Computed values

Q: What does r2SCAN+rVV10 give for a free-standing 2D crystal of Pd2 S3 Se1 (space group #7) (3 layers thick)?
A: The VBM depth below vacuum is 5.07 eV.